DFT results

ωB97M-V//ωB97X-D3(BJ) predicts that the gas-phase silylation reaction Ti(N(CH3)2)4 + SiH2Cl2 → Ti(N(CH3)2)3(SiHCl2) + HN(CH3)2 has a Eckart tunneling factor at the highest transition state (100 °C) of 2, a Eckart tunneling factor at the highest transition state (200 °C) of 1.6, a Eckart tunneling factor at the highest transition state (300 °C) of 1.4 and a Eckart tunneling factor at the highest transition state (400 °C) of 1.3.
RPBE gives diffusion of the interstitial C along the (112)[1-10] symmetric tilt grain boundary in θ-CuAl2 (remark: not checked against measurements; some host atoms leave their sites in the lowest form) a migration barrier (along [1-10]) of 1.38 eV, a migration barrier (along [11-1]) of 1.38 eV, a migration barrier in the easiest direction minus the bulk's of 0.61 eV and a migration barrier in the easiest direction minus the bulk's, plus the segregation energy of 0.33 eV.
r2SCAN on HSE06 geometries predicts that substitutional Pd on the Al site in AlN (charge +1, spin 1, about C3v symmetry, nucleus: Al with 4 N at 1.87 to 1.89 Å, 3.18 Å from the atom with the most spin, mean of 6 alike) (remark: the isotropic part lacks core polarization) has an isotropic ²⁷Al hyperfine coupling a of -0.58 MHz and an axial ²⁷Al hyperfine coupling b (A∥ = a + 2b) of 0.79 MHz.
r2SCAN gives Zr migration by the vacancy mechanism in Nb2N (P-31m) (on Nb's site, paired with a vacancy of Nb) (remark: not checked against measurements) a solute-vacancy binding energy (positive if they attract) of 0.01 eV.
LAK on r2SCAN geometries predicts that the O atom (of those within 4 Å) whose 1s level changes most at an O vacancy (charge 0) in In-Ga-Zn oxide (amorphous, 2:3:1 metal atomic ratio) (remark: such values missed their lab check; a learned potential made the glass; some sites may ionize in a larger cell; some sites include a lasting rearrangement of the glass) has a size of the quadrupole coupling C_Q of ¹⁷O (mean over the 3 sites where it's bonded to 3 In and 1 Zn) of 2.37 MHz, a size of the quadrupole coupling C_Q of ¹⁷O (mean over the 5 sites where it's bonded to 1 In and 2 Ga) of 4.76 MHz and a size of the quadrupole coupling C_Q of ¹⁷O (mean over the 4 sites where it's bonded to 1 In, 1 Ga and 1 Zn) of 3.80 MHz.
HISS predicts that a regular Si-Si bond with added F near the interface of SiO2 on relaxed Si0.5Ge0.5(001) (0.7 Å into the Si0.5Ge0.5 from interface 2) (remark: one site in one model; a metastable level in HSE06; the passivant doesn't stay bonded at the defect; the same calculation in HSE06 missed its lab check) has a transition level above valence band of Si0.5Ge0.5 (0/-1) of 0.61 eV.
r2SCAN-D4/SMD//B3LYP-D4 predicts that the aqueous cleavage of the Si-H bond of SiH(NH2)2-H (a cluster model of hydrogen-rich nitride or polysilazane) by water (3 further explicit waters, in pure water, associative path) (remark: this method missed its lab check; in ωB97M-V/SMD it lies below a neighboring minimum, so is no barrier from that side) has a Gibbs energy of the second transition state relative to the separated reactants (2 H transfers, 25 °C) of 28.8 kJ/mol.
HSE06 on r2SCAN+rVV10 geometries gives Sn-doped t-HfO2 (P42/nmc, 6.25% Sn on cation sites) (clamped to the polar phase's (001) plane at 0% biaxial strain, in its own lowest orientation, one quasi-random Hf30Sn2O64 cell) (remark: not checked against measurements; the tetragonal cell is distorted, and is tetragonal only on average) a highest filled level relative to the polar Pca21 film's (aligned at the anions) of -0.08 eV and a lowest empty level relative to the polar Pca21 film's (aligned at the anions) of 0.28 eV.
r2SCAN gives an Al vacancy near the pseudomorphic Al0.5Ga0.5N/GaN(0001) interface (3.5 Å into the Al0.5Ga0.5N from interface 2, the N face, (000-1), of GaN against Al0.5Ga0.5N, at a site bonded to 4 N, Fermi level at the VBM of GaN, against fcc Al) (remark: one site in one model; not checked against measurements) a formation energy (charge 0) of 9.35 eV, a formation energy (charge -1) of 10.14 eV, a formation energy (charge -2) of 11.36 eV and a formation energy (charge -3) of 12.96 eV.
HSE06 gives a Ga vacancy near the SiO2/GaN interface, polar faces (5.9 Å into the GaN from interface 1, the Ga face, (0001), of GaN against SiO2, at a site bonded to 4 N) (remark: one site in one model; a metastable level; a broken-symmetry spin state; this method missed its lab check) a transition level above valence band of GaN (+1/0) of 0.73 eV, a transition level below conduction band of GaN (+1/0) of 2.48 eV, a transition level above valence band of amorphous SiO2 (+1/0) of 1.75 eV and a transition level below conduction band of amorphous SiO2 (+1/0) of 5.73 eV.
HSE06 on r2SCAN geometries predicts that C_i at a pure-edge threading dislocation with b = 1/3⟨11-20⟩ in SiC (P6_3mc) (4H polytype, Burgers vector 1/3⟨11-20⟩, line along [0001], glide plane (1-100), lowest core structure found, one defect per 10.1 Å of line) (remark: not checked against measurements) has a transition level above the bulk valence band (-1/-2, in the bulk) of 2.72 eV.
HSE06 gives Te on P's site next to a vacancy of P in zinc-blende GaP (F-43m) (charge +1, spin 1/2, about C1 symmetry) (remark: this charge is never the stable one) a net spin on all the Ga atoms of 0.67 electrons, a net spin on all the P atoms of 0.32 electrons and a net spin on all the Te atoms of 0.01 electrons.